Simulation summary

formula	space group	system	functional	remark	result
Ca and Ta co-doped wurtzite AlN (33.3% and 16.7% of cation sites, respectively)	-	zero stress, single Al₂₄Ca₁₆Ta₈N₄₈ SQS, monodomain state	HSE06	the same calculation in r2SCAN+rVV10 missed its lab check; functionals disagree widely	substrate-clamped piezoelectric response d33,f along c 15.10 pm/V
WO₃	P2₁/c	Mg atom occupying a W lattice site (Mg_W)	r2SCAN	-	no. of unpaired electrons for defect charge +2 0.0; no. of unpaired electrons for defect charge +1 1; no. of unpaired electrons for defect charge -1 1; no. of unpaired electrons for defect charge -2 0.0; no. of unpaired electrons for defect charge -4 0.0
magnesium-doped GaAs (F-43m) with a dopant concentration of 3.4×10²⁰ atoms/cm³ (1.56% of the gallium replaced)	-	non-SOC calculation, ordered array of neutral impurities, host at its undoped r2SCAN lattice constants	LAK on r²SCAN geometries	the same calculation in HSE06 missed its lab check	computed doping-induced band gap change between the host-like band edges -0.004 eV
hydroxylated wurtzite ZnO(0001) (5.6 bridging OH/nm²)	-	surface Zn atom (bonded to 4 O; 1.3 Å below the adsorbate-free surface's top heavy atom; one of 2 alike) beside reacted acetylacetone (enol) (split into C5H7O2 (on Zn) and H (on O)), coverage = 0.92/nm2	HSE06 ΔSCF on r²SCAN+rVV10 geometries	the slab has an unscreened polarization field; the slab's own field lowers the top's lines by roughly 0.2 eV against the substrate's; its calibration, in a metal, may not carry over; other products may be lower	BE(Zn 2p3/2) relative to E_vac of the surface prior to adsorption (single-line experimental calibration) 1024.59 eV
OH-terminated amorphous Al₂O₃ (7.2 OH nm⁻²)	-	surface O atom (bonded to H and 3 Al; donating an H bond to O; 2.9 Å below the surface's top heavy atom)	HSE06 ΔSCF on r²SCAN+rVV10 geometries	one small patch, and a learned potential made the glass; the surface is metastable, as it has a lower form	O 1s XPS binding energy on the vacuum scale with single-line experimental calibration 537.32 eV; E_B(O 1s) − E_B(substrate O 1s) 1.33 eV
first intermediate in the aqueous cleavage of the Ge-O bond of Ge(OH)2F-OSiH3 (a cluster model of SiGe's oxide) by water	-	3 further explicit waters, in pure water, associative path; at this point: adduct	ωB97M-V/SMD//B3LYP-D4	-	WBI(Ge–O_leaving) 0.70; IAO atomic charge at the Ge centre 1.78 e; IAO atomic charge on the departing O atom -0.99 e
reaction ScCp2Cl(g) + 4 Al(CH3)3(g) + H2(g) → Al3Sc(s) + AlCl(g) + 2 CpH(g) + 12 CH3(g)	-	-	ωB97M-V with measured sublimation enthalpies and rev-vdW-DF2's formation energy of the solid	this method missed its lab check	Δ_rH(298 K) 24.01 eV
rutile SnO₂	P4₂/mnm	Ag at an interstitial site (Agᵢ)	HSE06	a lower state may be missing; this method missed its lab check	highest stable charge state 3 e; lower limit of the stable charge states 0.00 e
2H-WS₂	-	Bi atom occupying a W lattice site (Bi_W)	HSE06	not converged with the cell's size; a charge may not be stable; a lower state may be missing; this method missed its lab check on levels	zero-phonon line energy E_ZPL for capture of a hole by the defect with charge -2 1.30 eV; reorganization energy for hole capture by the q = -2 defect 0.07 eV; vertical emission energy for radiative hole capture by the -2 state 1.24 eV; emission linewidth at room temperature for hole capture by the -2 charge state 0.14 eV
gas-phase reaction InF3(NCMe) → InF3 + MeCN	-	NCMe: acetonitrile	ωB97M(2)//PBE0-D3(BJ)	this method missed its lab check	bond dissociation enthalpy, ΔH_298 107.1 kJ/mol
Ta(110) with In in a quarter of its top layer	-	-	PBEsol	the added element's arrangement is assumed	workfunction 4.52 eV
hydrogen-covered 2×1 silicon (001) surface	-	band of the bend of GeH bonded to three Si (2 modes per cell) at the reacting site after the step H* + H* → H2(g) (with one atom from each of two neighbouring top atoms that aren't dimerised (SiH-H and GeH-H); each site atom also has an outer H), A_cell = 2.4 nm²	r²SCAN+rVV10	the product may have lower forms	intensity-weighted mean harmonic frequency 569 cm-1; harmonic vibrational frequency upon H-to-D isotopic substitution 406 cm-1